Within rev-vdW-DF2, H2 on F/Ir(111) at an F precoverage of 13.6 atoms/nm² (slab cell with a surface area of 1.03 nm²) is found to have a shortest bond from adsorbate H to surface Ir of 1.74 Å and a H-H bond length within the adsorbate of 0.90 Å.